Calculated properties

crystal; space group; system; theory; remark; result
tetragonal Mn₂CoNi; #119; Mn-site Zn (site 1 of 2), 1 in 16; optPBE-vdW; doubtful; "density of states within about 0.4 eV of the Fermi level 1.255 states/eV per atom; spin polarisation near the Fermi level 6.65 %; net spin moment of the cell 19.99 μB; largest spin moment on one atom 2.163 μB"
TiTaRuCo; Pmmm; W substituting for Ta, 1 in 8; r2SCAN+rVV10; -; "density of states within about 0.4 eV of the Fermi level 0.496 states/eV per atom; spin polarisation near the Fermi level 42.98 %; net spin moment of the cell 14.43 μB; largest spin moment on one atom 1.643 μB"
Ba4Ga2O; P21/m; -; DFT-HSE06; -; density of states within about 0.4 eV of the Fermi level 0.615 states/eV per atom
orthorhombic LaZnAl; #62; neutral Al on the Zn site, 24-atom cell; DFT-HSE06; -; density of states within about 0.4 eV of the Fermi level 0.458 states/eV per atom
Ti2Al5; I4/mmm; neutral Al-on-Ti antisite, 35-atom cell; WC; -; density of states within about 0.4 eV of the Fermi level 0.654 states/eV per atom
Nb3Au2; I4/mmm; Fe substituting for Au, 1 in 10; AM05; -; "density of states within about 0.4 eV of the Fermi level 0.743 states/eV per atom; spin polarisation near the Fermi level -7.50 %; net spin moment of the cell 1.77 μB; largest spin moment on one atom 1.822 μB"
tetragonal Zr₄CuGa; #97; neutral Cu on the Zr site, 24-atom cell; DFT-PBEsol; -; density of states within about 0.4 eV of the Fermi level 0.977 states/eV per atom
tetragonal MgScIr₄Ga₂; #123; -; DFT-HSE06; -; "density of states within about 0.4 eV of the Fermi level 0.145 states/eV per atom; shear modulus (Hill average) 115.5 GPa; Young's modulus (Hill average) 293.6 GPa; elastic constant C11 376.5 GPa; elastic constant C12 117.6 GPa; elastic constant C13 148.0 GPa"
monoclinic In₂SnGeTe₄; #10; neutral Sn on the Ge site, 32-atom cell; DFT-HSE06; -; density of states within about 0.4 eV of the Fermi level 0.354 states/eV per atom
tetragonal HfTi₂Ge₂; #127; neutral Hf vacancy, 30-atom cell; r2SCAN+SOC; -; density of states within about 0.4 eV of the Fermi level 0.687 states/eV per atom
orthorhombic LaAuCu₂; #63; -; DFT-r2SCAN; -; density of states within about 0.4 eV of the Fermi level 0.511 states/eV per atom
cubic Ni₂As; #225; -; DFT-HSE06; -; density of states within about 0.4 eV of the Fermi level 0.597 states/eV per atom
tetragonal Ti₅Te₄; #87; Ti-site Zn (12-fold site), 1 in 15; DFT-PBEsol; -; density of states within about 0.4 eV of the Fermi level 0.775 states/eV per atom
hexagonal NbAu₂; #191; Nb-site Li, 1 in 9; HSE12s; -; density of states within about 0.4 eV of the Fermi level 0.324 states/eV per atom
tetragonal TiNbRu₂; #123; neutral Nb vacancy, 32-atom cell; MS-B86bl; -; density of states within about 0.4 eV of the Fermi level 0.529 states/eV per atom
Mg4La2NdAg4; Immm; -; DFT-r2SCAN; -; "density of states within about 0.4 eV of the Fermi level 1.517 states/eV per atom; spin polarisation near the Fermi level 55.53 %; largest spin moment on one atom 3.199 μB"